First-principles data

LAK on r2SCAN geometries predicts that an O atom (bonded to 3 In; 2.94 Å from the defect) at interstitial H (charge -1; as H on metal; nearest metals Zn at 1.6 Å, In at 1.9 Å, In at 3.0 Å, In at 3.4 Å and In at 3.5 Å) in amorphous In-Ga-Zn oxide (In:Ga:Zn = 3:1:1) (remark: such values missed their lab check; a learned potential made the glass; usually not the lowest form at this charge) has a nuclear quadrupole coupling constant C_Q of ¹⁷O of 5.22 MHz.

HSE06 gives a Si dangling bond (backed by three O) with added Cl near the interface of SiO2 on Si0.5Ge0.5(001) strained to Si (3.2 Å into the amorphous SiO2 from interface 2) (remark: one site in one model) a net spin moment of the cell at charge 0 of 0.00 Bohr magnetons, a nearest-neighbor distance of the Cl atom, to Si, charge state 0 of 2.030 Å and a Q(Cl) from IAO analysis, charge state 0 of -0.31 e.

rev-vdW-DF2//r2SCAN+rVV10 predicts that the etch step (*O)3Si(OH) + HF(g) + NH3(g) → (*O)3SiF + H2O(g) + NH3(g) (HF replacing OH, with NH3 as the proton's relay) on (10-10) face of α-quartz SiO2 carrying 7.6 vicinal silanol groups per nm² (1.31 nm² cell) (remark: r2SCAN+rVV10 missed its lab check on barriers; a higher saddle may lie on the way; the saddle covers only a later part of the step) has a transition-state energy minus the sum of the isolated reactant energies of -0.50 eV.

PBEsol on rescaled r2SCAN geometries gives a freestanding 1.22-nm-thick (101)-oriented thin film of zirconium trialuminide (I4/mmm) (D023 structure, 25 atomic layers, both faces Al-terminated and cut 0.49 Å above the next Al layer) a DOS at E_F of 0.677 states/(eV atom).

ωB97X-D3(BJ) gives RuOF4(g) + (CH3)2NNH2(g) → RuO(CH3N(CH3)NH)F3(g) + HF(g) (remark: spin-contaminated) a d(Ru–N) of the new bond in the first product of 2.01 Å, a MBO(Ru–N) for the new bond in the first product of 0.68 and a Ru Hirshfeld charge (first product) of 0.79 e.

RPBE predicts that an isolated Na adatom on W(100) (remark: the same calculation in r2SCAN+rVV10 missed its lab check on barriers) has an E_d (hopping, easiest direction) of 0.136 eV and an adatom migration barrier for hopping in the second most favourable direction of 0.145 eV.

r2SCAN gives β-Ga2O3:Te (C2/m) with [Te] = 1.6×10²¹ cm⁻³ (4.17% of the Ga sites) (periodic array of neutral dopants, site beside 6 O, at the undoped r2SCAN lattice, site symmetry m, no spin-orbit coupling) (remark: not checked against measurements; another form is close in energy, and other methods may prefer it) a computed mean position of the lowest impurity band in the majority spin channel within the gap above E_VBM of 0.92 eV, a computed bottom of the lowest-lying majority-spin impurity band within the bandgap, relative to the VBM of 0.64 eV, a computed top of the lowest majority-spin impurity band in the gap above the valence band edge of 1.01 eV, a degree of filling of the lowest majority-spin impurity band in the forbidden gap of 100 %, a Te contribution to the lowest impurity band within the band gap, majority-spin channel of 23 % and a Te-neighbor weight of the lowest impurity band in the majority-spin gap of 62 %.

harmonic transition-state theory on r2SCAN+rVV10//rev-vdW-DF2 predicts that the reaction HCHO* → CH2* + O* on Ru(0001) precovered with 2.9 CH2CHCH2 per nm² (1.02 nm² cell) (remark: the same calculation in rev-vdW-DF2 missed its lab check on clean surfaces' barriers) has a lg(k_fwd/s⁻¹) at 200 °C of 2.2, a lg(k_fwd/s⁻¹) at 300 °C of 4.1, a lg(k_fwd/s⁻¹) at 400 °C of 5.5 and a log10 of the site-normalized backward rate constant in s⁻¹ at unit coverages, 300 °C of -5.7.

ωB97X-D3(BJ) predicts that gaseous Sc(NEtMe)2(OH) (name: bis(ethylmethylamido)(hydroxo)scandium) has a min. Sc-N distance (centre to ligand) of 1.991 Å, a maximum Sc–N distance (central atom to ligand) of 2.007 Å, a d(Sc–O) of 1.894 Å, a N–Sc–N angle of 118 deg, a minimum N-Sc-O angle of 116 deg and a largest N–Sc–O bond angle of 126 deg.

PBEsol ΔSCF on r2SCAN+rVV10 geometries predicts that a C atom (in C4H9S; bonded to 2 H and 2 C; 2.7 Å above the adsorbate-free surface's top heavy atom) of reacted BuSH (split into C4H9S (on Zr) and H (on O)) on bare, unpassivated (-111) surface of the monoclinic polymorph of ZrO2 (coverage 0.75 per nm²) (remark: its lab check passed, but had no case like this; other products may be lower) has an E_B(C 1s) (adsorbate-free surface E_vac = 0, calibrated to one experimental line) of 289.74 eV.

r2SCAN predicts that an O atom (bonded to 3 Ga; 3.58 Å from the defect) at interstitial H (charge -1; as a hydroxyl; nearest metals Ga at 2.5 Å, Ga at 2.6 Å, Ga at 2.9 Å, Ga at 3.2 Å and Ga at 3.2 Å) in Ga2O3 (amorphous) (remark: not checked against measurements; a learned potential made the glass; it may ionize in a larger cell; metals trap two of the electrons; without the cell's charged background, about 0.2 eV higher per unit of positive charge; with the core hole its sign may differ) has an initial-state chemical shift of the O 1s binding energy from its mean in the defect-free film of -0.60 eV and an initial-state oxygen 1s core-electron binding energy minus that of the same atom without the defect of -0.07 eV.

r2SCAN gives an O atom (bonded to 4 In; 3.39 Å from the defect) at an O vacancy (charge +2; the missing O was bonded to 3 In and 1 Zn; nearest metals Zn at 2.1 Å, In at 2.4 Å, In at 2.5 Å, In at 2.6 Å and In at 3.1 Å) in amorphous oxide of In and Zn in the atomic ratio 5:1 (remark: such values missed their lab check; a learned potential made the glass) a nuclear quadrupole coupling constant C_Q of ¹⁷O of 3.15 MHz and a η_Q of 0.21.

rev-vdW-DF2 with HSE06 band edges gives the point defect Pt_Sb in orthorhombic antimony(III) selenide (on the 4c site with 6 Se neighbours at a mean 2.95 Å, with the pure elements as reservoirs) (remark: not checked against measurements) a formation energy (E_F = E_g/2) of 0.68 eV and a ground-state defect charge for E_F − E_V = E_g/2 of -1 e.

r2SCAN gives hafnium dioxide (Pca21) (polar orthorhombic structure, axes b < c < a, in tension along [010], other stresses relaxed) a true axial stress σ_t under 15% tensile strain of 42.8 GPa, a true axial stress σ_t under 16.2% tensile strain of 42.4 GPa and a true axial stress σ_t under 17.5% tensile strain of 40.6 GPa.

HSE06 predicts that the Li_Ga–F_i center in gallium(III) nitride (net spin 0 μB at charge -1 and 1 μB at charge -2) (remark: a lower electronic state was found; one vibration describes it poorly; from an extrapolated curve; such values missed their lab check) has a Huang–Rhys S of the final charge state -2 after a vertical transition at the geometry of charge state -1 of 110.

ωB97M-V//ωB97X-D3(BJ) predicts that the gas-phase dissociation Pd(NH2)(hfac)⁻ → Pd(hfac) + NH2⁻ (hfac: hexafluoroacetylacetonato) (remark: not checked against measurements) has a dissociation energy at 0 K of 3.77 eV.